Calculated properties

lanthanum nickel silicide La₂NiSi₃ (space group #191)
functional: DFT-r2SCAN
reflectance (450 nm): 44 %
reflectance (550 nm): 49 %
reflectance (633 nm): 47 %
reflectance (650 nm): 46 %

Th2CoSi2 (space group C2/m)
functional: DFT-r2SCAN
formation energy: -0.68 eV/atom

strontium tin germanide Sr₂SnGe₂ (space group #65)
functional: DFT-r2SCAN
states at the Fermi level: 0.29 per eV per atom

rubidium plutonium hafnium selenide Rb₄Pu₃HfSe₈ (space group #166)
functional: r2SCAN+rVV10
electrons per atom (filled shells, Rb 4p): 6.0
band centre from the Fermi level (filled shells, Rb 4p): -12.56 eV
electrons per atom (filled shells, Pu 6d): 1.9
electrons per atom (filled shells, Pu 5f): 5.5
band centre from the Fermi level (filled shells, Pu 5f): -1.00 eV
electrons per atom (filled shells, Hf 5d): 2.5

ZnSr₂TeS₅ (space group #36)
functional: DFT-r2SCAN
mean Bader basin volume (Sr): 19.0 Å³
mean Bader basin volume (Zn): 13.3 Å³
mean Bader basin volume (Te): 19.8 Å³
mean Bader basin volume (S): 28.9 Å³

thallium iron trichloride (TlFeCl₃) (space group #12)
functional: r2SCAN+U+rVV10
volume: 27.5 Å³/atom

ordered GaSb₀.₁₂₅As₀.₈₇₅ (space group #216), 121Sb Mössbauer effect
functional: DFT-r2SCAN
isomer shift against InSb (Sb): 1.19 mm/s
quadrupole coupling (Sb): 0.00 mm/s

Cs₄As₂O₅ (space group #8)
functional: r2SCAN+rVV10
distance to the next valence band: 0.67 eV

strontium zinc neptunium oxide SrZnNpO₅ (space group #15)
functional: r2SCAN+U
electrons per atom (filled shells, O 2p): 4.8
band centre from the valence band top (filled shells, O 2p): -2.18 eV

La-Pt-Zn-Al compound La₂Pt₄Zn₃Al (space group #115)
functional: DFT-r2SCAN
states at the Fermi level: 0.46 per eV per atom

Th3Sb4 (space group I-43d)
functional: r2SCAN+rVV10
theoretical band gap: 0.23 eV

Ba₆PI₃Br₂ (space group #12)
functional: r2SCAN+rVV10
states at Fermi level with spin-orbit coupling: 0.50 per eV per atom